Computed values

- β-Ga2O3 in C2/m, Al on Ga's site next to Fe on Ga's site, charge +1, spin 2, on the Ga site with 6 O at a mean 2.00 Å and the Ga site with 6 O at a mean 2.00 Å, about C1 symmetry, nucleus: Ga with 4 O at 1.82 to 1.90 Å, 3.29 Å from the atom with the most spin: PBEsol on HSE06 geometries (remark: the ground state is unsure; the isotropic part lacks core polarization) A_iso(⁶⁹Ga) 7.54 MHz, ⁶⁹Ga anisotropic hyperfine parameter b (A∥ = a + 2b) 1.16 MHz
- GaP (gallium phosphide), magnesium–magnesium complex (Mg_Ga–Mg_Ga), charge -1, spin 1/2, about C2v symmetry, nucleus: Ga with 4 P at 2.35 to 2.37 Å, 5.97 Å from the atom with the most spin, mean of 2 alike: r²SCAN on HSE06 geometries (remark: probably depends on the cell's size; rough, as it's sensitive to the k-mesh; the isotropic part lacks core polarization; in a test radical the isotropic part was over 25% off the all-electron value) A_iso(⁶⁹Ga) -9.59 MHz, ⁶⁹Ga anisotropic hyperfine parameter b (A∥ = a + 2b) 3.89 MHz
- GaN (gallium nitride), zinc–zinc complex (Zn_Ga–Zn_Ga), charge 0, spin 1, about Cs symmetry, nucleus: Ga with 4 N at 1.92 to 1.95 Å, 3.7 Å from the atom with the most spin, mean of 2 alike: HSE (remark: probably depends on the cell's size; the isotropic part lacks core polarization) A_iso(⁶⁹Ga) -24.2 MHz, ⁶⁹Ga anisotropic hyperfine parameter b (A∥ = a + 2b) 0.56 MHz
- GaAs (gallium arsenide), oxygen–arsenic complex (O_As–As_Ga), charge 0, spin 1/2, about C3v symmetry, nucleus: Ga with 4 As at 2.45 to 2.46 Å, 11.96 Å from the atom with the most spin, mean of 3 alike: PBEsol on HSE06 geometries (remark: this charge is never the stable one; the cell is far too small for this state; rough, as it's sensitive to the k-mesh; the isotropic part lacks core polarization) A_iso(⁶⁹Ga) 62.9 MHz, ⁶⁹Ga anisotropic hyperfine parameter b (A∥ = a + 2b) 0.53 MHz
- InGaZnO4 in P2/m, Ir on Ga's site, Ga and Zn ordered in rows, charge 0, spin 1, about Cs symmetry, nucleus: Ga with 5 O at 1.86 to 2.21 Å, 3.39 Å from the atom with the most spin, mean of 2 alike: DD-PBE0 on HSE06 geometries (remark: the isotropic part lacks core polarization) A_iso(⁶⁹Ga) 49.4 MHz, ⁶⁹Ga anisotropic hyperfine parameter b (A∥ = a + 2b) 2.52 MHz
- monoclinic zirconia in P21/c, gallium–fluorine complex (Ga_Zr–F_O), charge +1, spin 1/2, on the O site with 3 Zr at a mean 2.09 Å, about C1 symmetry, nucleus: Ga with 5 O at 1.90 to 2.12 Å, part of the defect, 2.12 Å from the atom with the most spin: HSE (remark: a lower, rearranged state exists; the isotropic part lacks core polarization) A_iso(⁶⁹Ga) -52.6 MHz, ⁶⁹Ga anisotropic hyperfine parameter b (A∥ = a + 2b) -0.82 MHz